We ran DFT (r2SCAN) on MgS [F-43m] and found that its lattice thermal conductivity along the a axis at 300 K from the Boltzmann transport equation with r2SCAN is 43.36 W/(m·K), its lattice thermal cond. κ_latt ∥ b (T = 300 K, r2SCAN, Boltzmann eq.) is 43.36 W/(m·K), its c-axis phonon thermal conductivity κ_ph at T = 300 K (Boltzmann transport equation, r²SCAN meta-GGA) is 43.36 W/(m·K), its phonon MFP at 50% of cumulative κ_L at 300 K from the Boltzmann transport equation with r2SCAN is 65.9 nm, its isotopically pure average lattice thermal conductivity at 300 K (r2SCAN, BTE) is 46.04 W/(m·K) and its fractional four-phonon contribution to the inverse lifetime of heat-carrying phonons at 300 K from Boltzmann transport theory at the r2SCAN level is 11.6 %. We ran r2SCAN+U, with HSE06's ε∞ on MgNi₉O₁₀ [P1̄, no. 2] and found that its highest zone-centre vibrational frequency including the LO shift is 607 cm-1 and its birefringence in the static limit is 0.11. When Zr₃TaC₃N [R3m, no. 160] is calculated with DFT (r2SCAN), the bulk modulus B is 264 GPa. We ran r2SCAN+U on double perovskite La₂MnTiO₆ (remark: without scattering by spins) and found that its r2SCAN+U phonon thermal conductivity in the a direction at 300 K from Boltzmann transport theory is 3.73 W/(m·K), its κ_lat,b (300 K, BTE, r²SCAN+U) is 2.82 W/(m·K), its c-axis lattice thermal conductivity at 300 K from the Boltzmann transport equation with r2SCAN+U is 3.86 W/(m·K), its lattice thermal conductivity along the most conductive direction at 300 K (BTE, r2SCAN+U) is 3.87 W/(m·K) and its directionally averaged isotopically pure lattice thermal conductivity κ_lat at 300 K from the Boltzmann transport equation with r²SCAN+U is 3.43 W/(m·K). When RhZn₆ [C2/c, no. 15] is calculated with r2SCAN, for the best-conducting or the mean polarisation (remark: above a zero of ε1 at 2.02 eV that is too damped to count), the lowest plasmon excitation energy (polarization-averaged or polarized along the best-conducting direction) is 14.50 eV. We ran DFT (r2SCAN) on NbV₂O₇ [Pa3̄, no. 205] and found that its average volume per atom is 17 Å^3/atom. We ran DFT (r2SCAN) on TmP [Fm-3m] and found that its lowest principal value of ρ_e-ph at 300 K from r2SCAN with any correction for spin-orbit interaction is 28.12 μΩ cm. We ran a photodiode's simulation (drift-diffusion, with HSE06's gap and AMSET on r2SCAN's bands) on 18R-SnSe2 [R-3m] and found that its photodetector bandwidth is 3.53 GHz, its efficiency-bandwidth product is 3.53 GHz, its photodiode saturation current density is 277.7 A/cm² and its QE (λ = 355 nm) is 100 %.